DFT results

Task: estimate the r²SCAN result for rhombohedral BaIrF6 (barium hexafluoroiridate(IV)) (R-3m).
Answer: field gradient Vzz (Ir) -41.6 ×10²¹ V/m² and field gradient's asymmetry (Ir) 0.12

Task: estimate the r2SCAN with HSE06 band edges result for a Sm dopant on a Mg site in kieserite (MgSO4·H2O) (remark: 4f levels left out).
Answer: transition level below conduction band (-1/-3) 2.03 eV

Q: What does r2SCAN+U give for monoclinic La2CuCoO6 (P21/c)?
A: The volume is 12 Å³/atom.

Q: What does r²SCAN give for tetragonal La4PdZn (P4/mcc)?
A: The field gradient Vzz (Zn) is 1.20 ×10²¹ V/m², the field gradient's asymmetry (Zn) is 0.00, the quadrupole coupling size (Zn) is 3.54 MHz and the highest NQR line (Zn) is 1.06 MHz.

Q: What does r²SCAN give for trigonal Ba3Fe2RhO9 (P-3m1)?
A: The Neel temperature is 462 K, the magnon bandwidth is 104 meV and the fastest magnon speed is 19 km/s.

Q: What does r²SCAN give for the Mössbauer signal from 193Ir nuclei in orthorhombic Ti3Ir2Zn2 (Cmmm)?
A: The quadrupole splitting (Ir) is 1.01 mm/s, the field gradient Vzz (Ir) is 6.50 ×10²¹ V/m² and the field gradient's asymmetry (Ir) is 0.24.

Task: estimate the r2SCAN+rVV10 result for monoclinic In3AsS3 (Cm).
Answer: rms displacement along one axis at 0 K (In) 0.044 Å, rms displacement along one axis at 0 K (As) 0.044 Å and rms displacement along one axis at 0 K (S) 0.060 Å

Task: estimate the r²SCAN result for CrIrAl2 (Fm-3m).
Answer: shear modulus 72.0 GPa, Young's modulus 191 GPa and universal anisotropy index 5.4

Task: estimate the r2SCAN shifted to the HSE06 gap result for hexagonal AgCd3Zr3F20 (P63/m).
Answer: Abbe number 3.6

Q: What does r²SCAN give for monoclinic RuIrTe4 (P2/m)?
A: The field gradient Vzz (Ir) is -9.94 ×10²¹ V/m² and the field gradient's asymmetry (Ir) is 0.62.

Q: What does r2SCAN+rVV10 give for tetragonal WSi2(101) grown on monoclinic B4C(010)?
A: The interface dipole is 0.14 eV.

Q: What does r²SCAN give for orthorhombic Ni2IrPd (Pmmm)?
A: The field gradient Vzz (Ir) is 7.30 ×10²¹ V/m² and the field gradient's asymmetry (Ir) is 0.00.

Q: What does r2SCAN+rVV10 give for monoclinic PtVTe4 (C2/m)?
A: The field gradient Vzz (Pt) is -6.59 ×10²¹ V/m² and the field gradient's asymmetry (Pt) is 0.56.

Q: What does r²SCAN give for orthorhombic CaAuGe (Imm2)?
A: The field gradient Vzz (Au) is 40.3 ×10²¹ V/m², the field gradient's asymmetry (Au) is 0.12, the quadrupole coupling size (Au) is 533 MHz and the highest NQR line (Au) is 267 MHz.

Task: estimate the r²SCAN result for monoclinic Li3TmBi2Se6 (C2/m) (remark: 4f levels left out).
Answer: calculated band gap with spin-orbit coupling 1.34 eV and calculated least direct gap with spin-orbit coupling 1.72 eV

Task: estimate the r²SCAN result for orthorhombic BaPt2Sn (Pmmn).
Answer: field gradient Vzz (Pt) 27.9 ×10²¹ V/m² and field gradient's asymmetry (Pt) 0.03